KYP2Se6 (#19) by r²SCAN+rVV10 → electron band mass 1.20 m0
Ba2ReO5(OH) (#8) by DFT-r2SCAN → electron band mass 1.80 m0
Fr3Sr2F7 (#139) by DFT-r2SCAN → electron band mass 0.44 m0
CdAl2Br6Cl2 (#147) by r²SCAN+rVV10 → electron band mass 0.54 m0
RbPb2LaBr8 (#10) by r²SCAN+rVV10 → electron band mass 0.78 m0
Eu3WO6(BO3) (#173) by DFT-r2SCAN → electron band mass 41.00 m0
RaTe3 (P-421m) by r²SCAN+rVV10 → electron band mass 0.69 m0
NiInCr4Se8 (#216) by DFT-r2SCAN → electron band mass 0.76 m0
CsCrO3F (Cc) by DFT-r2SCAN → electron band mass 14.00 m0
RhAt3 (#12) by r²SCAN+rVV10 → electron band mass 0.70 m0
BiFeCr2O8 (#12) by r²SCAN+U → electron band mass 1.80 m0
ZnTi2O2(PO4)2 (#43) by DFT-r2SCAN → electron band mass 10.00 m0
Rb2AgBiCl6 (I4/m) by r²SCAN+rVV10 → electron band mass 0.55 m0
Ca3SnS4 (#123) by DFT-r2SCAN → electron band mass 0.16 m0
RbKCdPb (Ama2) by DFT-r2SCAN → electron band mass 0.55 m0
Sr3BN3 (#123) by DFT-r2SCAN → electron band mass 0.34 m0
Co3CrO8 (#12) by r²SCAN+U+rVV10 → electron band mass 3.60 m0
Cs2Mg2S3 (#12) by r²SCAN+rVV10 → electron band mass 0.35 m0
CaSn2Te3 (#71) by r²SCAN+rVV10 → electron band mass 0.14 m0
LiAgYCl5 (#15) by r²SCAN+rVV10 → electron band mass 1.10 m0
RbLiCo2Br8 (#2) by r²SCAN+U+rVV10 → electron band mass 16.00 m0
LiBaYCl6 (#163) by r²SCAN+rVV10 → electron band mass 3.70 m0
Rb2Ag2GeSe4 (#70) by r²SCAN+rVV10 → electron band mass 0.26 m0
Rb3In(IO3)6 (#2) by DFT-r2SCAN → electron band mass 0.87 m0